Compound  System  Theory  Remark  Result
pristine Ta(110)  surface Ta atom (bonded to 2 H and 10 Ta, and to C of the adsorbate; 0.1 Å above the adsorbate-free surface's top heavy atom) beside reacted GaEt3 (split into C2H5Ga (on Ta), C2H5 (on Ta), C2H4 (on Ta) and H (on Ta)), at a coverage of 0.81/nm²  RPBE ΔSCF on r2SCAN+rVV10 geometries  its lab check passed, but had no case like this; other products may be lower  core-level Ta 4f7/2 binding energy (from the Fermi level, calibrated to one measured line) 22.11 eV; core-level Ta 4f7/2 binding-energy shift (relative to the substrate's own line) 0.54 eV
bare θ-TaN(0001), ending in Ta  surface Ta atom (bonded to 3 N, and to 2 Cl of the adsorbate; level with the adsorbate-free surface's top heavy atom; one of 2 alike) beside reacted MoCl5 (split into Cl2Mo (on Ta) and 3 × Cl (on Ta)), at a coverage of 1.12/nm²  PBEsol ΔSCF on r2SCAN+rVV10 geometries  its lab check passed, but had no case like this; the surface is metastable, as it has a lower form; its calibration, in a metal, may not carry over; other products may be lower  core-level Ta 4f7/2 binding energy (from the Fermi level, calibrated to one measured line) 23.01 eV